Calculated properties

r²SCAN predicts that P at an interstitial site in hexagonal moly disilicide has a closest phosphorus–silicon distance, charge state +3 of 2.15 Å and a closest phosphorus–silicon distance, charge state +1 of 2.03 Å.